Simulation summary

monoclinic Cs₂KInBr₂Cl₂ (P2/m) by DFT (r2SCAN) => ω_max(Γ) of the simulation cell 128.0 1/cm
monoclinic Sr₂Ca₄TeSe₅ (C2/m) by DFT (r2SCAN) => ΔHf -2.26 eV atom⁻¹
ThCr2Si2-type SrCo2Si2 (I4/mmm), +1% biaxial strain in the (001) plane by MACE-MPA-0 (machine-learned potential) => elastic strain energy 1.340 meV per atom, mean in-plane stress σ∥ (positive = tensile) 1.326 GPa
zinc blende boron phosphide (F4̄3m), +3% shear strain between [110] and [001] by SevenNet-0 (machine-learned potential) => elastic strain energy 2.917 meV per atom, shear stress 2.687 GPa
monoclinic Mg₂BN₂Cl (C2/c), on the lattice of Mg2BN2Br by DFT (PBEsol) (remark: without LO-TO splitting) => top zone-centre optical mode 1705 1/cm
tetragonal CsAuC₂ (P4/mmm) by hybrid DFT (HSE06) => ΔHf 0.14 eV atom⁻¹
orthorhombic gallium vanadate (Cmcm) by r2SCAN+D3(BJ) (remark: without LO-TO splitting) => top zone-centre optical mode 965 1/cm
rhombohedral Ni₃InSnSe₂ (R3̄m) by PET-OMat-S (machine-learned potential) => V/N 17.5 Å³ per atom